{"formula": "Al₃CoW₄", "sg": "Cm, no. 8", "case": "on the lattice of Ti4CoAl3", "xc": "DFT-HSE06", "theoretical E_gap [eV]": 0.00}